PdPt3S4 [Fmmm]
functional: WC
remark: doubtful: it includes the strain energy of another functional's geometry
excess enthalpy over a mechanical mixture of P42/mmc PtS and P42/mmc PdS: -0.472 meV/atom

TiMo2Ni9 [Fmmm]
functional: DFT (LDA)
remark: doubtful: it includes the strain energy of another functional's geometry
ΔEf: -0.2 eV per atom

Mg2Cd3S5 [R-3m], (10-10) plane strained biaxially by -1%
functional: DFT (PBEsol)
mean atomic volume: 19 Å3/atom

TaVMoS6 [P3m1]
functional: DFT (LDA)
remark: doubtful: it includes the strain energy of another functional's geometry
ΔEf: -1.1 eV per atom

VMoN [Imma]
functional: GAM
mean atomic volume: 11 Å3/atom

CaCu4In [F-43m]
functional: DFT (PBEsol)
ΔEf: -0.2 eV per atom

K3SbS2Se2 [Fmm2]
functional: DFT (PBEsol)
bulk elastic modulus: 15 GPa

Ta2O5 [C2/m], biaxially strained by +2% in the (100) plane, cell otherwise fixed
functional: SevenNet-0 (machine-learned potential)
remark: doubtful: it relaxed to a cell whose proportions differ from the given one's by over 8%
energy difference ΔE with respect to the unstrained lattice: 7.845 meV/atom
half-trace of the in-plane stress tensor (compression negative): 3.304 GPa